DFT results

## rhombohedral B (10-11)/hexagonal WSe2 (0001)
r2SCAN+rVV10 results
ideal work of separation: 0.657 J/m²
shortest distance across the interface: 2.17 Å
interface dipole potential step ΔV: 0.306 eV